Simulation summary

[r²SCAN+SOC] Cs₂Se₅ in P2₁2₁2₁, orthorhombic: r2SCAN gap with SOC = 1.09 eV